Co2AgZn9 (P4/mmm), neutral Co-on-Zn antisite (site 1 of 4), 48-atom cell, from the pure elements; PBEsol; formation enthalpy 0.57 eV